Formula, Symmetry, System, Method, Remark, Result
NiSi, "Pnma, no. 62", "Mg_Si, chemical potentials bounded by the elemental phases or spontaneous vacancy formation, competing compounds not considered", PBEsol on r²SCAN geometries, not checked against measurements, "solution energy of Mg under Ni-rich conditions, relative to bulk Mg -0.34 eV; solution energy of Mg under Si-rich conditions, relative to bulk Mg 0.84 eV"
rock-salt LuTe, Fm-3m, r2SCAN structure, HSE06 + Boltzmann transport with a constant relaxation time, "the same calculation in r2SCAN missed its lab check on Hall coefficients for a constant mean free path; without dispersion, so weakly bound layers or chains may lie too far apart; the lattice has imaginary phonons at 295 K in one or more functionals", "ordinary RH at 295 K (low-field limit, negative if electron-like) -2.35 ×10⁻¹⁰ m³/C"
amorphous InGaZnO4 (a-InGaZnO4), -, "Zn atom (neighbours O at 2.00, 2.02, 2.03 and 2.44 Å; H at 1.59 Å; nearest metal Zn at 2.85 Å; 1.59 Å from the defect) at interstitial H (charge -1; as H on metal; nearest metals Zn at 1.6 Å, In at 2.1 Å, Zn at 2.8 Å, In at 3.0 Å and Ga at 3.3 Å)", HSE06 ΔSCF on r²SCAN geometries, "not checked against measurements; a learned potential made the glass; usually not the lowest form at this charge; without the cell's charged background, about 0.2 eV higher per unit of positive charge", Zn 2p core-level binding energy shift relative to the Zn average in the defect-free film 0.04 eV
hcp Ru(0001) / 7 atomic planes of bcc Ta(110) / hcp Ru(0001) junction, -, "stacking sequence from the bottom, 11:9:11 surface-cell match, coherency strain at most 0.1%, relative azimuthal rotation of close-packed rows between neighbours 5° then 5°", PBEsol + Landauer transport, the same calculation in r2SCAN missed its lab check on sharp joins of pure metals; an idealized interface, specific resistance (resistance × area) 1.25 fΩ m²; mean electron reflection probability 67.7 %; ballistic Landauer conductance per unit area 0.5426 ×10¹⁵ S/m²
isolated H⁰–Ga⁰ atom pair, -, "lowest state found, E_int/Vnn, with Vnn the nuclear repulsion energy", scalar-relativistic r²SCAN, not checked against measurements, screening function of the repulsive pair potential at 0.05 Å 0.683; screening function of the repulsive pair potential at 0.07 Å 0.601; screening function of the repulsive pair potential at 0.1 Å 0.505; screening function of the repulsive pair potential at 0.125 Å 0.443; screening function of the repulsive pair potential at 0.15 Å 0.390; screening function of the repulsive pair potential at 0.2 Å 0.301
free-standing (001) slab of polar orthorhombic (Pca21) ZrO2 with 6 cation layers, -, "1 N on O sites at the positive face and as many added H⁺ at the negative face per 27 Å² cell, polar c axis", one-shot HSE06 on r²SCAN+rVV10 orbitals and geometries, not checked against measurements; sensitive to the arrangement of H; the k-mesh can miss a band edge, "depth of the bulk conduction band minimum below the vacuum level of the positive polar face 3.26 eV; electron affinity E_vac − EC (bulk EC, surface with negative bound polarization charge) 1.91 eV"
gaseous IrCl⁻, -, anion of: iridium monochloride, ωB97M-V//ωB97X-D3(BJ), a ground state's spin is unsure, ground state multiplicity M 4
process TaHF2(g) + e⁻ → TaF2(g) + H⁺(g) + 2e⁻, -, -, r²SCAN-D4//ωB97X-D3(BJ), not checked against measurements; a ground state's spin is unsure, thermodynamic threshold energy at 0 K 16.74 eV
Si_db (back-bonded to two Si and one O) in the vicinity of the interface of HfO2/SiO2 on a Si(001) substrate (model no. 2), -, "0.6 Å into the Si from interface 1, the upper (001) face of Si against SiO2, Fermi level at the VBM of Si, against H2 molecules", HSE06, one site in one model; not checked against measurements, "defect formation energy with the hydrogen-passivated site as the starting structure, charge +1 1.13 eV; defect formation energy with the hydrogen-passivated site as the starting structure, charge 0 1.38 eV; defect formation energy with the hydrogen-passivated site as the starting structure, charge -1 2.47 eV"
Cu substituting for one Ru atom in the outermost plane of stepped Ru(10-15), -, -, RPBE on rescaled rev-vdW-DF2 geometries, the same calculation in rev-vdW-DF2 missed its lab check on pure metals, "substitution energy E_sub (Cu on the Ru site, elemental solid reference states) -0.30 eV; segregation energy E_seg with respect to the same type of site at a depth of 3.9 Å (negative if this site is favoured) -1.08 eV"
aqueous cleavage of the Si-O bond of Si(OH)2(O⁻)-OSiH3 (a cluster model of SiO2 in an alkali) by H3PO4, -, "microsolvated by 3 extra waters, 1 mol/L etchant, associative route, not the most favorable path found", PBE0-D3(BJ)/SMD//B3LYP-D4, this method missed its lab check, Gibbs free energy barrier at 25 °C (largest rise from the reactants or any preceding minimum) 71.0 kJ/mol
SiO2(101) (α-cristobalite) with a surface hydroxyl density of 4.9 nm⁻² in the form of single silanols, -, "etch step (*CH2)(*O)2SiF + H(g) → (*O)2SiF• + *CH3 (H• breaking the Si-C back bond, from the C side; CH2 in place of one of the site's O neighbours), simulation cell with a 1.63 nm² cross-section parallel to the surface", transition-state theory on rev-vdW-DF2//r²SCAN+rVV10, r2SCAN+rVV10 missed its lab check on barriers; semilocal DFT tends to lower or remove radicals' barriers, "common logarithm of the reaction frequency per free site in s⁻¹ at 25 °C, gas supplied at 1 Torr -13.3; common logarithm of the reaction frequency per free site in s⁻¹ at 250 °C, gas supplied at 1 Torr -5.4; common logarithm of the reaction frequency per free site in s⁻¹ at 600 °C, gas supplied at 1 Torr -1.3"
Fe, Im-3m, "cleavage through a sheet of Cu on Fe sites in the (110) plane, 4.55 Cu per nm² or 1 per 4 primitive cells of the plane, neutral cell, cut between atomic planes 1.97 Å apart", RPBE on rescaled PBEsol geometries, not checked against measurements, relaxed work of separation W_sep (both surfaces combined) 3.96 J/m^2
gas-phase reaction GeCl3(NEt2) → GeHCl3 + EtN=CHMe, -, -, r²SCAN-D4//PBE0-D3(BJ), not checked against measurements, enthalpy of reaction at 298 K 94.8 kJ/mol
Si4O5N2 layer on Si(001), -, "Si dangling bond (backed by three Si, a centre of the Pb family) with N in place of the Si near the interface, in the silicon, 0.9 Å away from interface 1", HISS, one site in one model; shallow levels aren't counted, q for all EF within the Si band gap 0.00 e
InP, -, "N_P, charge-neutral", PBEsol (partly with r²SCAN force constants) + T-matrix and Boltzmann transport, the same calculation in r2SCAN missed its lab check, number density of defects degrading the 300 K lattice thermal conductivity by 10% 1.5e+19 per cm³; number density of defects degrading the 300 K lattice thermal conductivity by 50% 2.6e+20 per cm³
amorphous In-Ga oxide (In:Ga = 1:1), -, O atom (of those within 4 Å) whose 1s level changes most at interstitial H (charge -1), HSE06 ΔSCF on r²SCAN geometries, not checked against measurements; a learned potential made the glass; some sites include a lasting rearrangement of the glass; most sites probably have a lower form, 1-sigma scatter of the oxygen 1s core-electron binding energy shift (ΔCEBE) across 16 sites 0.40 eV
S at the Σ5 (210)[001] symmetric tilt grain boundary in fcc Cu, -, "most stable interstitial site, one solute atom per 0.86 nm²", r2SCAN, this method missed its lab check, "solute segregation energy, referenced to a substitutional site in bulk Cu (negative values favour segregation) -0.80 eV"
gaseous MoHCl4⁻, -, "triplet, anion of: tetrachlorohydridomolybdenum", ωB97X-D3(BJ), -, largest angle subtended at Mo by Cl and H 117 degrees
"one Hf atom on a free-standing graphene membrane with an O-substituted one-ring nanopore (6 C atoms missing, 6 rim atoms replaced by O)", -, -, r²SCAN+rVV10, this method missed its lab check; a lower state that displaces an atom of the sheet isn't counted, "E_ads at the most favorable site, referenced to the isolated atom, positive for binding 5.56 eV; energy at the most stable site relative to bulk Hf 1.13 eV; most favourable site energy, adatom on the perfect sheet taken as zero -3.92 eV"
monolayer of SnS2 atop a polar Ga2S3 monolayer isostructural with α-In2Se3, -, "1×1 on 1×1 unit cells, mismatch taken up by the polar layer, its dipole directed away from SnS2, which is on the side with sixfold coordination", HSE06-D3(BJ) on r²SCAN+rVV10 geometries, not checked against measurements, "electrostatic potential jump across the slab, top minus bottom vacuum -1.606 V"
"La,Ge-codoped m-ZrO2 (P21/c), 6.25% La and 3.12% Ge per cation site, compensating V_O on 1.56% of O sites", -, "relaxed lattice parameters and positions (zero stress), one Zr29La2GeO63 SQS, no configurational averaging", r2SCAN, -, "mean static relative permittivity at constant strain 21.8; lowest principal static dielectric constant at constant strain 18.2; ε2^S (static, ε1^S ≤ ε2^S ≤ ε3^S, principal values) 22.0; largest principal static relative permittivity ε^S 25.3"
aq. reaction producing GeF(GeH3)3 + GeH4 from HF + Ge(GeH3)4, -, "purely implicit solvation in pure water, undissociated molecules at 1 M", ωB97M-V/C-PCM//B3LYP-D4, checked against only a few measurements, change in Gibbs energy on reaction at 25 °C -5.8 kJ/mol
gas-phase reaction Al(CH3CH(CH2)CH3)2(MeCp) → Al(CH3CH(CH2)CH3)(MeCp) + CH3CH(CH2)CH3, -, -, ωB97M(2)//PBE0-D3(BJ), not checked against measurements, enthalpy of reaction at 298 K 315.0 kJ/mol
Al(Me-amd)(CH3)2 adsorbed on Al/Ir-terminated IrAl(110), -, "Me-amd: N,N'-dimethylacetamidinate", rev-vdW-DF2, -, "shortest interfacial Al–Ir bond, adsorbate Al to surface Ir 2.44 Å; d_min(Al_ads-Al_surf) 2.76 Å; shortest interfacial C–Ir bond, adsorbate C to surface Ir 2.23 Å; shortest interfacial N–Al bond, adsorbate N to surface Al 2.01 Å; longest Al-C bond length in the adsorbate 2.42 Å; r(Al–N) within the adsorbate 2.02 Å"
Si, -, "Pd_Si, charge +1, spin 1/2, about C3v symmetry, nucleus: Si with 3 Si at 2.34 to 2.38 Å and 1 Pd at 2.38 Å, 3.99 Å from the atom with the most spin, mean of 3 alike", DD-PBE0 on HSE06 geometries, -, site spin magnetisation (Voronoi-cell integration) 0.040 electrons
pristine rhodium (111) substrate, -, "surface Rh atom (bonded to H and 9 Rh; level with the adsorbate-free surface's top heavy atom; one of 2 alike) beside reacted BuSH (split into C4H9S (on Rh) and H (on Rh)), coverage = 1.01/nm2", r²SCAN ΔSCF on r²SCAN+rVV10 geometries, "its lab check passed, but had no case like this; other products may be lower", "EB(Rh 3d5/2) (EF = 0, calibrated to one experimental line) 306.80 eV; Rh 3d5/2 core-level shift with respect to the substrate line -0.42 eV; initial-state component of the Rh 3d5/2 binding energy shift with respect to the substrate line -0.48 eV; final-state component of the Rh 3d5/2 CLS (referenced to the substrate line) 0.06 eV"
clean α-Al2O3(0001), -, "surface Al atom (bonded to 3 O, and to F of the adsorbate; 0.5 Å above the adsorbate-free surface's top heavy atom) beside reacted HF (split into F (on Al) and H (on O)), coverage = 0.73/nm2", HSE06 ΔSCF on r²SCAN+rVV10 geometries, "its lab check passed, but had no case like this; its calibration, in a metal, may not carry over; other products may be lower", aluminum 2p3/2 ionisation energy referred to the adsorbate-free surface's vacuum level after calibration against a single measured line 78.54 eV
gaseous GeH2(OMe), -, name: dihydrido(methoxo)germanium, ωB97M-V//ωB97X-D3(BJ), -, proportion of Ge 4p character in the extra electron's orbital in the optimised anion structure 62 %; proportion of Ge 4s character in the extra electron's orbital in the optimised anion structure 20 %; proportion of H 1s character in the extra electron's orbital in the optimised anion structure 14 %; √⟨r²⟩ of the excess-electron orbital at the anion's equilibrium structure 1.8 Å
monoclinic Ga2O3, -, "Ge_Ga–O_i complex, lowest formation energy configuration for each q", HSE06, not checked against measurements, "change in charged-state formation energy at EF = VBM, q = +1, hydrostatic ΔV/V = -1.5% 124 meV; change in charged-state formation energy at EF = VBM, q = +1, hydrostatic ΔV/V = +1.5% -120 meV; strain-induced shift in formation energy under -2% in-plane biaxial strain on (001), q = +1, EF = E_VBM 245 meV; strain-induced shift in formation energy under +2% in-plane biaxial strain on (001), q = +1, EF = E_VBM -138 meV; formation energy relative to the unstrained crystal at -1% strain under [100] uniaxial stress, charge +1, Fermi energy at the valence band edge -23 meV; formation energy relative to the unstrained crystal at +1% strain under [100] uniaxial stress, charge +1, Fermi energy at the valence band edge 24 meV"
reaction Sc(cyclo[C(CH2)CHCHCHCH])* → Sc* + cyclo[C(CH2)CHCHCHCH]* on Al/Sc-terminated Al3Sc(111) precovered with 12.1 N per nm², -, 1.16 nm² of surface per periodic cell, harmonic transition-state theory on optB88-vdW//rev-vdW-DF2, "the same calculation in rev-vdW-DF2 missed its lab check on clean surfaces' barriers; the surface itself rearranges; the layer rearranges into a higher form than its reference, and a lower one may exist; the layer rearranges into a lower form than its reference; the layer has a lower arrangement that the search missed; counts from the reactant's rearranged layer; the top may be too high, as its layer is in a higher form than the reactant's; may include a further rebuilding of the surface", "common logarithm of the rate constant of the back reaction in s⁻¹ per site, at 300 °C and unit coverages -10.1"
amorphous Si3N4 with surface densities of 4.3 NH2 and 4.3 NH per nm², -, "Mo(CO)6 adsorbed on a full inhibitor layer of hexafluoroacetylacetone (enol) (bound by Hhfac + NH2* → C5HO2F6* + NH3; 1.7 per nm²), supercell area 1.16 nm², p_gas = 10 Pa", transition-state theory on optB88-vdW//r²SCAN+rVV10, not checked against measurements; one patch of a glass that a learned potential made; the slab has a lower form; with estimated vibrations, "log10 of the equilibrium site occupancy (fraction of sites) by the intact molecule at 250 °C, neglecting reactions -7.1"